orthorhombic PW(101) surface | RPBE (remark: on (101), nearest to W) | barrier to splitting gaseous CO2 in RPBE 0.445 eV
Bi2In5Te(110) surface (space group I4/mcm) | RPBE (remark: on (110), nearest to In) | barrier to splitting gaseous CO2 in RPBE 2.065 eV | transition-state energy for splitting CO2 in RPBE 2.07 eV
Cd7Sm2(0001) surface (space group P-3m1) | RPBE (remark: on (0001), C next to Cd, O to Sm) | barrier to splitting gaseous CO2 in RPBE 1.144 eV | transition-state energy for splitting CO2 in RPBE 1.14 eV
In2SnY(111) surface (space group P4/mmm) | RPBE (remark: on (111), C next to In, O to In and Y) | barrier to splitting gaseous CO2 in RPBE 0.926 eV | transition-state energy for splitting CO2 in RPBE 0.93 eV
Bi4GaIn3(110) surface (space group P-43m) | RPBE (remark: on the InGaBi2 side of (110), C next to Ga, O to Bi and Ga) | barrier to splitting gaseous CO2 in RPBE 1.801 eV | transition-state energy for splitting CO2 in RPBE 1.80 eV
CuSb3Sn2(11-1) surface (space group Cc) | RPBE (remark: on the CuSn side of (11−1), C next to Sn, O to Sb and Sn) | barrier to splitting gaseous CO2 in RPBE 1.745 eV
NiZn4Zr(10-11) surface (space group R3m) | RPBE (remark: on the Zn side of (10−11), C next to Zn, O to Zr) | barrier to splitting gaseous CO2 in RPBE 0.417 eV | transition-state energy for splitting CO2 in RPBE 0.42 eV | energy of CO2's fragments side by side in RPBE 0.03 eV
CoGa3Lu2(01-11) surface (space group P-3m1) | RPBE (remark: on (01−11), with the saddle 1.04 eV below the gas) | barrier to splitting gaseous CO2 in RPBE 0.00 eV
ScIn2Sn (space group P4/mmm), (111) surface | RPBE (remark: on (111), C next to In, O to In and Sc) | barrier to splitting gaseous CO2 in RPBE 0.892 eV | transition-state energy for splitting CO2 in RPBE 0.89 eV
GeAsSe (space group P2221), (010) surface | RPBE (remark: on (010), C next to Se, O to Ge) | barrier to splitting gaseous CO2 in RPBE 2.926 eV | energy of CO2's fragments side by side in RPBE 1.13 eV | transition-state energy for splitting CO2 in RPBE 2.89 eV
Bi5Sr3(010) surface (space group Fdd2) | RPBE (remark: on (010), C next to Sr, O to Bi and Sr) | barrier to splitting gaseous CO2 in RPBE 0.944 eV | barrier to splitting adsorbed CO2 in RPBE 1.29 eV | transition-state energy for splitting CO2 in RPBE 0.94 eV | energy of CO2's fragments side by side in RPBE 0.31 eV